amorphous SiO2 with 4.1 F per nm², etch step (*O)SiF3 + HF(g) + NH3(g) → *OH + NH3(g) + SiF4(g) (HF breaking the last Si-O back bond, with NH3 as the proton's relay; once the site has reacted with 1 HF), at the Si that starts bonded to F at 1.56, F at 1.57, F at 1.57 and O at 1.61 Å, whose 1.61 Å bond breaks, 1.45 nm² cell
functional: r2SCAN+rVV10
remark: one patch of a glass that a learned potential made; one site of one small amorphous model; the saddle covers only a later part of the step; the surface is metastable, as it has a lower form
change in surface-normal dipole per cell at the TS vs. the pre-reaction surface (outward positive): 0.84 e Å

(0001) face of beta-Si3N4 carrying 6.0 NH2 and 6.0 NH groups per square nanometer, etch step (*N)2(*NH)Ge(NH2) + HF(g) + H2O(g) → (*N)2(*NH)GeF + H2O(g) + NH3(g) (HF replacing NH2, with H2O as the proton's relay; Ge in place of the reacting Si atom), 1.50 nm² cell
functional: r2SCAN+rVV10
change in outward dipole moment per cell after the reaction step and removal of any gaseous product, relative to the surface before the step: -0.19 e Å

Si(111):H (one H per top-layer Si), reaction Si-H* + SiH2(NEt2)2 → Si-SiH2(NEt2)* + HNEt2 (ligand exchange on a hydrogen-ended surface), 1.15 nm² cell
functional: r2SCAN+rVV10
change in outward dipole moment per cell from the pre-reaction to the post-reaction surface (any gaseous product removed): 0.25 e Å

unpassivated MgO(100) surface, etch step COF2(g) → COF (on 1 Mg and 1 O) + F (on 2 Mg) (COF2 breaking its C-F bond), 1.41 nm² cell
functional: r2SCAN+rVV10
remark: the saddle covers only a later part of the step; the saddle may be that of another motion
change in surface-normal dipole per cell at the TS vs. the pre-reaction surface (outward positive): -0.67 e Å

Ge(100)-(2×1), with one H on each dimer atom, etch step (*Ge)2(*GeH)GeF + HF(g) + H2O(g) → (*Ge)(*GeH)GeF2 + *GeH + H2O(g) (HF breaking the Ge-Ge back bond, with H2O as the proton's relay), 1.28 nm² cell
functional: r2SCAN+rVV10
change in surface-normal dipole per cell at the TS vs. the pre-reaction surface (outward positive): 0.09 e Å
q_Hirshfeld(reacting F, TS): -0.20 e
q_Hirshfeld(reacting O, TS): -0.13 e
change in outward dipole moment per cell after the reaction step and removal of any gaseous product, relative to the surface before the step: -0.16 e Å

monolayer MoS2, with one top S in 16 missing, etch step NF3(g) → F (on 2 Mo) + NF2 (near the surface, with no covalent bond to it) (NF3 breaking its N-F bond), 1.40 nm² cell
functional: r2SCAN+rVV10
remark: the path was followed in a higher electronic state
out-of-plane dipole change per cell with the reaction products still adsorbed (relative to the surface before reaction, positive outwards): -0.01 e Å

4H-SiC(0001) slab with one OH adsorbed on each top-layer Si atom, etch step (*C)3Si(OH) + H2O(g) + H2O(g) → (*C)2Si(OH)2 + *CH + H2O(g) (H2O breaking the Si-C back bond, with a second H2O as the proton's relay), 0.98 nm² cell
functional: r2SCAN+rVV10
remark: on the hexagonally stacked one of this polytype's two terraces
change in outward dipole moment per cell after the reaction step and removal of any gaseous product, relative to the surface before the step: 0.01 e Å

NH2/H-terminated GaN(10-10) (one NH2 per surface Ga, one H per surface N), etch step *Ga + *NH2 + HF(g) → *Ga-F + NH3(g) (HF turning NH2 into NH3), 0.99 nm² cell
functional: r2SCAN+rVV10
remark: the saddle covers only a later part of the step
change in surface-normal dipole per cell at the TS vs. the pre-reaction surface (outward positive): 0.04 e Å

Si0.5Ge0.5(100)-(2×1), with one H on each dimer atom, etch step (*Si)Ge(OH)3 + H2O(g) → *SiH + Ge(OH)4(g) (H2O breaking the last Ge-Si back bond; once the site has reacted with 2 H2O), at the Ge that starts bonded to O at 1.78, O at 1.79, O at 1.80 and Si at 2.39 Å, whose 2.39 Å bond breaks, 1.22 nm² cell
functional: r2SCAN+rVV10
remark: one random arrangement of the alloy; the saddle covers only part of the step
change in surface-normal dipole per cell at the TS vs. the pre-reaction surface (outward positive): 0.27 e Å
q_Hirshfeld(reacting Si, TS): -0.12 e
q_Hirshfeld(reacting Ge, TS): 0.66 e
q_Hirshfeld(reacting O, TS): -0.13 e
q_Hirshfeld(reacting H, TS): 0.14 e

clean Si(001)-2×1, with its top layer of Ge, reaction Bi (adatom) + Ge (top layer) → Bi (top layer) + Ge (adatom) (incorporation of an adatom), 2.36 nm² cell
functional: r2SCAN+rVV10
change in the cell's outward dipole (with Bi in the top layer, and the Ge atom that it displaced as an adatom nearby, from the slab with Bi as an adatom): -0.08 e Å

clean InP(110), reaction Si2H6(g) → SiH3* + SiH3* (dissociative adsorption; SiH3 goes to the In atom and SiH3 to the P atom) at two top atoms that surface each other across a trough (bare In and bare P), 1.47 nm² cell
functional: r2SCAN+rVV10
out-of-plane dipole moment change per cell from the starting surface to the transition state (outward positive): -0.03 e Å
net charge on the reacting In atom from Hirshfeld population analysis of the transition state: 0.25 e
net charge on the reacting P atom from Hirshfeld population analysis of the transition state: -0.21 e
change in the cell's outward dipole (with the products adsorbed, from the surface before the step): -0.07 e Å

hydroxylated β-Ga2O3(010), with 5.8 terminal OH and 5.8 bridging OH per nm², etch step *Ga + *OH + HCl(g) → *Ga-Cl + H2O(g) (HCl turning OH into H2O), 1.37 nm² cell
functional: r2SCAN+rVV10
change in outward dipole moment per cell after the reaction step and removal of any gaseous product, relative to the surface before the step: -0.45 e Å